DFT-r2SCAN run on amorphous oxide with a metal composition of In:Ga:Zn = 3:1:2, Zn atom (bonded to 4 O; 3.55 Å from the defect) at an O vacancy (charge +2; the missing O was bonded to 3 In; nearest metals In at 2.1 Å, In at 2.2 Å, In at 2.6 Å, In at 2.7 Å and Zn at 3.6 Å) (remark: such values missed their lab check; a learned potential made the glass) finished: quadrupole coupling C_Q of ⁶⁷Zn = 24.4 MHz, field-gradient asymmetry η = 0.60
rev-vdW-DF2 run on Ir(CH2CHCH2)2* + H* → Ir(CH2CHCH2)* + CH3CHCH2* on Ir(111) (remark: this method puts whole depositions too far uphill) finished: reaction energy (each species adsorbed separately) = 0.20 eV
DFT-r2SCAN run on amorphous oxide with a metal composition of In:Ga:Zn = 2:2:1, Ga atom (bonded to 4 O; 2.85 Å from the defect) at interstitial H (charge +1; as a hydroxyl; nearest metals Ga at 2.3 Å, Zn at 2.6 Å, Ga at 2.9 Å, In at 3.1 Å and Ga at 3.2 Å) (remark: not checked against measurements; a learned potential made the glass; includes a lasting rearrangement of the glass; without the cell's charged background, about 0.2 eV higher per unit of positive charge; with the core hole its sign may differ) finished: initial-state Ga 1s binding-energy shift (relative to its element's mean in the defect-free film) = 0.08 eV, initial-state Ga 1s binding-energy shift (relative to the same atom without the defect) = 0.05 eV
HSE06 (partly with r²SCAN force constants) + T-matrix and Boltzmann transport run on MgO [Fm-3m, cubic], N substituting for O (NO), uncharged, spin magnetic moment 1 μ_B (remark: the same calculation in r2SCAN missed its lab check; leaves out scattering by the defect's spin or reorientation; the change in the bonds probably reaches beyond the atoms calculated) finished: lattice thermal conductivity at 300 K (1e17 defects/cm³) = 54.8 W/(m K), lattice thermal conductivity at 300 K (1e18 defects/cm³) = 54.7 W/(m K), lattice thermal conductivity at 300 K (1e19 defects/cm³) = 53.6 W/(m K), lattice thermal conductivity at 300 K (1e20 defects/cm³) = 46.0 W/(m K), lattice thermal conductivity at 300 K (1e21 defects/cm³) = 26.0 W/(m K)